Calculated properties

Compound; Space group; Case; Functional; Remark; Result
H2O2 adsorption complex on fully NH-terminated TiN(111), the NH sitting in the following N layer positions; -; molecularly adsorbed at 1.08 per nm²; r2SCAN+rVV10; "not checked against measurements; an idealized termination; at best metastable, as a reacted form is lower in r2SCAN+rVV10"; energy of adsorption, negative when adsorption is favorable -0.49 eV
bixbyite In2O3; Ia-3; Na on In's site, charge -1, spin 1/2, on the In site with 6 O at a mean 2.18 Å, about C1 symmetry, nucleus: Na with 6 O at 2.29 to 2.48 Å, part of the defect, 2.48 Å from the atom with the most spin; PBEsol on HSE06 geometries; "this charge is never the stable one; the isotropic part lacks core polarization"; "a_iso(²³Na) -4.17 MHz; anisotropic HFCC b for Na-23 (A_parallel = a + 2b) 0.76 MHz"